Computed values

Formula & Case & Theory & Remark & Result \\
\hline
Ti_Ni substitutional defect at the (011) twin boundary of MnP-type NiSi & 1.51 solute atoms per nm² & RPBE & not checked against measurements & segregation energy at the most favourable site relative to the corresponding bulk NiSi site, negative if bound -0.30 eV \\
bare rutile SnO$_2$(110) & ordered monolayer of the thiol C11H24OS (R-SH → RS* + H*, R = 11-hydroxyundecyl, H* on a surface anion), 2.33 molecules per nm², 1 per cell & BEEF-vdW on rev-vdW-DF2 geometries & this kind of calculation missed its lab check; sensitive to the slab's thickness; such changes were mostly too negative & work function change upon coating (vacuum level shift, no band bending) -0.23 eV \\
(001)-oriented anatase TiO$_2$ after surface hydroxylation (4.7 × 10¹⁴ terminal OH groups/cm²) & Ta atom (in C8H24N4Ta; bonded to 4 N, and to O of the surface) of the adsorbed product of the step O-H* + Ta(NMe2)5 → O-Ta(NMe2)4* + HNMe2, coverage 0.78 per nm² & PBEsol ΔSCF on r2SCAN+rVV10 geometries & not checked against measurements; the real surface's full reconstruction is left out; the product may have lower forms; less sure for a transition metal in a compound & chemical shift of the Ta 4f7/2 binding energy relative to Ta bonded to 5 N in gaseous Ta(NMe2)5 1.07 eV \\
α-Al$_2$O$_3$ & $\mathrm{Y_{Al}}$-$\mathrm{N_{O}}$ pair, charge 0, spin 1/2, about C1 symmetry, nucleus: O with 4 Al at 1.86 to 1.97 Å, 2.62 Å from the atom with the most spin & r2SCAN on HSE06 geometries & - & quadrupolar coupling constant χ of oxygen-17 2.21 MHz; spin-up minus spin-down electron count in the atom's Voronoi cell 0.037 electrons \\
EtOH adsorbed on α-cristobalite SiO2(101) with 4.9 Si-H per nm² & coverage 0.61 per nm², intact & r2SCAN+rVV10 & - & surface deformation energy 0.03 eV; deformation energy of the adsorbate 0.00 eV; interaction energy of the deformed adsorbate and surface -0.40 eV; E$_c$^nl contribution to E$_{ads}$ -0.17 eV \\
amorphous Ga-Zn oxide (Ga:Zn = 1:1) & O atom (bonded to 2 Ga and 2 Zn; 3.98 Å from the defect) at an O vacancy holding two H (charge +2; as one H on metal and a hydroxyl; the missing O was bonded to 2 Ga and 1 Zn; nearest metals Ga at 1.5 Å, Zn at 2.4 Å, Ga at 2.5 Å, Zn at 3.1 Å and Zn at 3.3 Å) & r2SCAN & such values missed their lab check; a learned potential made the glass; the sign means little, as η is near 1 & ¹⁷O QCC (C_Q) 2.05 MHz; EFG asymmetry parameter η 0.98 \\
clean Al(100) surface after uptake of 0.8 I atoms/nm² & 1.27 nm² cell & r2SCAN+rVV10 & - & N$_{broken}$ (back bonds, per cell) 0 \\
amorphous InGaZnO4 with 6.9 OH per nm² & surface O atom (bonded to Zn and 2 Ga, and to Hf of the adsorbate; 0.6 Å below the adsorbate-free surface's top heavy atom) beside the adsorbed product of the step O-H* + O-Hf(NEtMe)3* → (O)2Hf(NEtMe)2* + HNEtMe (earlier: Hf(NEtMe)4 binds at O-H and loses NEtMe as HNEtMe), coverage 0.86 per nm² & r2SCAN+rVV10 & one small patch, and a learned potential made the glass; the surface is metastable, as it has a lower form; the product may have lower forms & bond distance R(O–Zn) 1.94 Å; minimum O–Ga bond length 1.98 Å; longest O–Ga bond 2.09 Å; O–Hf bond length to the adsorbate 2.27 Å \\
SiH$_3$N(CH$_3$)$_2$* → N(CH$_3$)$_2$* + SiH$_3$* on C54-TiSi$_2$(111) (Si-terminated) with 8.8 Si/nm² preadsorbed & 1.36 nm² cell & rev-vdW-DF2 & this method missed its lab check on clean surfaces' barriers & E$_a$ from the adsorbed reactant 0.59 eV; reverse activation barrier from the separately adsorbed products 0.80 eV; transition-state energy relative to the gas-phase reactant -0.29 eV \\
Ir(EtCp) adsorbed on Ir(100) & - & rev-vdW-DF2 & - & Bader net charge Q$_{ads}$ 0.29 e; ΔΦ upon adsorption (1 adsorbate per 1.19 nm²) -1.27 eV; highest harmonic wavenumber of the adsorbate 3159 cm-1 \\
Si vacancy near the SiO$_2$/4H-SiC(1-100) interface & 1.0 Å into the 4H-SiC from interface 1, at a site bonded to 3 C + 1 O & TASK & one site in one model; one charge is only metastable; the defect moves or rebonds away from this site; includes a wider rearrangement of the stack; its rebonding leaves an atom further out short of a bond; not converged with the cell's size; the same calculation in HSE06 missed its lab check & -1/-2 CTL referenced to the 4H-SiC VBM 3.68 eV \\
the reaction (CH3)2NNH2* → CH3N(CH2)NH2* + H* on Rh(111) precovered with 1.9 (EtCp) per nm² & 1.57 nm² cell & rev-vdW-DF2 & this method missed its lab check on clean surfaces' barriers; the clean surface's cell may differ in width & transition-state energy relative to that on the clean surface, both referenced to the gas phase 0.58 eV \\